Calculated properties

At the PBE+D3(BJ) level, a 2D slab of monoclinic BiSbSeTe2 in P2/m (1-layer) shows a formation energy of -0.2 eV/atom. According to DFT-PBE, monoclinic ScGaTa2O8 (scandium gallium tantalum oxide) in Cm has a formation energy of -2.7 eV/atom. At the PBE+D3 level, monoclinic InGa2AlSb2As2 in Cm (remark: doubtful: it includes the strain energy of another functional's geometry) shows a formation energy of -0.2 eV/atom. According to DFT-PBE, TiSi3O8 in P3m1 (remark: doubtful: it includes the strain energy of another functional's geometry) has a formation energy of -2.7 eV/atom.